DFT results

Crystal, Case, Method, Closest Sc-O distance [Å]
gaseous Sc(OAc)3⁺, "doublet, rearranged, cation of: tris(acetato)scandium", ωB97X-D3(BJ), 2.029